First-principles data

FeCo3Ni4B4 [Amm2, #38]
functional: LAK
magnetic moment: 0.64 μ_B/atom

Fe3CoPtNi (11-20) [P3m1, #156], 4.0-Å-thick slab
functional: DFT-LDA
remark: doubtful
magnetic moment: 1.92 μ_B/atom

CsMn2P2 [I4/mmm, #139]
functional: GGA-PBE
magnetic moment: 0.73 μ_B/atom

CoCu (11-20) [P-6m2, #187], 7.4-Å-thick slab
functional: GGA-PBE
magnetic moment: 0.82 μ_B/atom

Ba3CdFe2O6 [C2/m, #12]
functional: r²SCAN
magnetic moment: 0.63 μ_B/atom

Ca2CrReO6 [Fm-3m]
functional: PW91
remark: doubtful
magnetic moment: 0.10 μ_B/atom

Fe2Ni3 [Immm, #71]
functional: DFT-LDA
magnetic moment: 1.41 μ_B/atom
experimental value: Fe0.4Ni0.6 (alloy, Fm-3m): saturation moment per atom = 1.45 μB

Fe2Ni, (10-10) film, about 10 Å thick ({211} on the underlying cubic axes)
functional: GGA-PBE
magnetic moment: 2.02 μ_B/atom

SrMn2P2 [P-3m1, #164]
functional: r²SCAN
magnetic moment: 1.01 μ_B/atom

iron(III) bromide (FeBr3) [R-3, #148], freestanding sheet, number of layers: 2
functional: rev-vdW-DF2
magnetic moment: 1.25 μ_B/atom

MnReSb8 [P1, #1]
functional: RPBE
magnetic moment: 0.31 μ_B/atom

HfTaRu2O8 [C2/m, #12]
functional: GGA-PBEsol
magnetic moment: 0.10 μ_B/atom

B2 CoTi [Pm-3m], (110) surface, 8.4 Å film
functional: r²SCAN
remark: doubtful
magnetic moment: 0.14 μ_B/atom

GdB12 [Fm-3m], (001) surface, 11.2 Å film
functional: GGA-PBEsol
magnetic moment: 0.54 μ_B/atom

trichromium silicide (Cr3Si) [Fm-3m, #225], (110) surface plane, 8.0-Å-thick slab
functional: r²SCAN
remark: doubtful
magnetic moment: 0.63 μ_B/atom

RhCoAl2 (110) [P4/mmm, #123], 4.2-Å-thick slab
functional: GGA-PBEsol
magnetic moment: 0.19 μ_B/atom

MnSbSe3, sheet
functional: HSEsol
remark: not the ground state
magnetic moment: 0.60 μ_B/atom

CrAs, (010) film, about 7 Å thick
functional: DFT-LDA
magnetic moment: 1.26 μ_B/atom

Fe8Co4NiPd3 [Pmm2]
functional: GGA-PBEsol
magnetic moment: 1.80 μ_B/atom

dicobalt boride (Co2B) [I4/mcm, #140], (101) surface plane, 8.1-Å-thick slab
functional: revPBE
magnetic moment: 0.74 μ_B/atom

FeSiO3 [C2/c]
functional: DFT-LDA
magnetic moment: 0.80 μ_B/atom

hcp cobalt (0001) [P63/mmc, #194], 11.9-Å-thick slab
functional: GGA-PBE
magnetic moment: 1.64 μ_B/atom

CoPd [P-3m1], (10-10) surface, 9.1 Å film
functional: PBE+rVV10L
magnetic moment: 1.05 μ_B/atom

Fe5Co [Cmmm], (010) surface, 12.0 Å film
functional: GGA-PBEsol
magnetic moment: 2.36 μ_B/atom